Task: estimate the r2SCAN meta-GGA result for P substituting for Al at the (211) twin boundary in θ-CuAl2 (areal solute density 1.36 atoms/nm²) (remark: not checked against measurements; may include another fault beside the boundary).
Answer: segregation energy from the same sort of site in bulk CuAl2 (negative if bound) (most stable site) -0.34 eV